DFT results

When a surface of HS–Si–NH–Si(O)–PH₂ dimers subjected to a strain of −1% is calculated with DFT (PBE), the strain and crowding energy E_strain+crowding is 1.23 eV per dimer.

We ran DFT (PBE) on the F–Si(O)–Si–Br dimer at a strain of +1% and found that its strain and crowding energy E_strain+crowding is 0.90 eV per dimer and its ionization potential is 5.91 eV.

We ran DFT (PBE) on H–Si–NH–Si(O)–H dimers at −1% strain and found that its strain and crowding energy E_strain+crowding is 0.94 eV per dimer and its ionization potential is 3.99 eV.

We ran DFT (PBE) on H3CO–Si(O)(O)–Si–OH dimers at +2% strain and found that its strain and crowding energy E_strain+crowding is 0.64 eV per dimer and its ionization potential is 4.01 eV.

When the HO–Si(O)(O)–Si–F surface dimer at +0.5% strain is calculated with DFT (PBE), the strain and crowding energy E_strain+crowding is 0.63 eV per dimer and the ionization potential is 5.30 eV.

We ran DFT (PBE) on H3C–Si–Si(O)(O)–OH dimers and found that its strain and crowding energy E_strain+crowding is 0.58 eV per dimer and its ionization potential is 4.21 eV.

When a surface of H–Si–CH₂–Si–F dimers strained by +1% is calculated with DFT (PBE), the strain and crowding energy E_strain+crowding is 0.09 eV per dimer and the ionization potential is 4.71 eV.

When a surface with H₂N–Si(O)–O–Si(O)–OH dimers under an applied strain of +0.5% is calculated with DFT (PBE), the strain and crowding energy E_strain+crowding is 0.80 eV per dimer and the ionization potential is 4.58 eV.

When the H–Si–O–Si(NH)–H surface dimer (strain ε = −1%) is calculated with DFT (PBE), the strain and crowding energy E_strain+crowding is 1.11 eV per dimer.

We ran DFT (PBE) on the H–Si(NH)–O–Si–Cl dimer under a strain of +0.5% and found that its strain and crowding energy E_strain+crowding is 0.94 eV per dimer and its ionization potential is 5.12 eV.

We ran DFT (PBE) on HO–Si(NH)(O)–CH2–Si–H dimers at +0.5% strain and found that its strain and crowding energy E_strain+crowding is 1.14 eV per dimer and its ionization potential is 4.32 eV.

When H2N–Si–O–Si(O)–F dimers at +0.5% strain is calculated with DFT (PBE), the strain and crowding energy E_strain+crowding is 0.28 eV per dimer and the ionization potential is 5.27 eV.